DFT results

Formula  Symmetry  Functional  Remark  Energy of mixing from CsSnBiBr6 and CsSnBiI6 in the P-31c structure [meV/atom]
monoclinic CsSnBiI5Br  Cc  PET-OMAD-S+D3(BJ) (machine-learned potential)  doubtful: the cell and its end members may not have kept one structure  -43.47